crystal  symmetry  case  functional  remark  result
Zr₄C₃N  Pm3̄m, no. 221  -  r2SCAN  -  volume per atom 12.8 Å³ per atom
Mg₃SbAs  C2/m, no. 12  -  PBE  doubtful: the cell and its end members may not have kept one structure  mixing energy relative to Mg₃Sb₂ and Mg₃As₂ in the P3̄m1 structure 19.39 meV per atom
TaAl3  Cmmm  Nb substituting for Ta, 1 in 9  r2SCAN  -  energy of substitution -0.28 eV
SnCuO₂  P4mm, no. 99  two-dimensional (2D) nanosheet, 3 layers  PBE+D3(BJ)  doubtful  cleaving energy 0.39 J/m^2
PbCdSSe(112̄0)  R3m, no. 160  6.3 Å film  PBE0@PBE  -  E_vac − E_VBM 6.30 eV
TiSn₂Se₆  -  two-dimensional (2D) nanosheet  PBEsol  -  workfunction 5.78 eV
CoNi(112̄0)  R3̄m, no. 166  3.7 Å film  LDA  -  workfunction 4.58 eV
YLuB₄C₄  P4/m, no. 83  neutral C monovacancy, 40-atom cell  r2SCAN  -  average outward movement of the atoms coordinating the defect site 0.061 Å; maximum host-atom displacement 0.513 Å